First-principles data

AuCu₄ (space group Immm), neutral missing copper atom (v_Cu) (next to 4 Au and 8 Cu), 35-atom simulation cell, Cu-rich chemical potentials by PET-OMAD-S (machine-learned potential) => energy of formation 0.9 eV
GaTiZn (space group P6̄m2), neutral gallium-on-titanium antisite defect (Ga_Ti), vs. pure elements, 36 atoms/cell by SOGGA (remark: doubtful: it includes the strain energy of another functional's geometry) => energy of formation 1.4 eV
lithium peroxide (LiO) (space group P4₂/mnm), neutral missing oxygen atom (v_O), 32-atom simulation cell, Li-rich chemical potentials by r²SCAN+D3(BJ) => energy of formation -2.4 eV
Cu₃Sr (space group C2/m), neutral nitrogen at an interstitial site (Nᵢ), 36-atom simulation cell, Sr-rich chemical potentials by r²SCAN => energy of formation -0.5 eV
pyrite-type palladium pernitride, neutral interstitial nitrogen (Nᵢ), 48-atom simulation cell, Pd-rich chemical potentials by r²SCAN+D3(BJ)-ATM (remark: doubtful: it includes the strain energy of another functional's geometry) => energy of formation 2.7 eV
MgNZr₃ (space group Pmmm), neutral zirconium-on-magnesium antisite defect (Zr_Mg), vs. pure elements, 30 atoms/cell by r²SCAN+D3(BJ)-ATM => energy of formation 0.5 eV
BiCu₇O₁₂ (space group Im3̄), neutral bismuth-on-copper antisite defect (Bi_Cu) (6-fold site), vs. pure elements, 40 atoms/cell by r²SCAN+D3(BJ) => energy of formation -0.8 eV
AgCsKSb (space group P2₁/m), neutral missing antimony atom (v_Sb), vs. pure elements, 32 atoms/cell by BEEF-vdW (remark: doubtful: it includes the strain energy of another functional's geometry) => energy of formation 2.7 eV
FeNaO₈S₂ (space group C2/m), neutral missing sulfur atom (v_S), vs. pure elements, 36 atoms/cell by r²SCAN+rVV10 (remark: not the ground state) => energy of formation 8.8 eV
AuCuSi₂Y₂ (space group P6̄m2), neutral missing copper atom (v_Cu), vs. pure elements, 24 atoms/cell by GGA-PBEsol => energy of formation 1.3 eV
Ba₂NbO₆Tl (space group R3̄), neutral missing barium atom (v_Ba), vs. pure elements, 40 atoms/cell by r²SCAN => energy of formation 9.8 eV
C₃CoS₆Ta₆ (space group C2/m), neutral missing tantalum atom (v_Ta) (6-fold site), vs. pure elements, 32 atoms/cell by r²SCAN => energy of formation 4.7 eV
N₂SSbTi₄ (space group P6̄m2), neutral missing antimony atom (v_Sb), vs. pure elements, 32 atoms/cell by r²SCAN => energy of formation 1.3 eV
Zr3Co4Ge2Si2 (space group Immm), neutral Zr vacancy (12-fold site), 33-atom cell, from the pure elements by HSE (remark: doubtful: it includes the strain energy of another functional's geometry) => energy of formation 5.1 eV
HfS₄Zr, neutral missing zirconium atom (v_Zr) in a sheet, vs. pure elements, 24 atoms/cell by PET-OMat-S (machine-learned potential) => energy of formation 7.0 eV
BaCaMgTe3 (space group Cmcm), neutral Ca-on-Mg antisite, 36-atom cell, from the pure elements by r²SCAN+D3(BJ) => energy of formation -0.7 eV